| crystal | space group | theory | magnetic moment per atom [μB/atom] |
|---|---|---|---|
| MnAu14Sn | P4/mmm | PBEsol | 0.28 |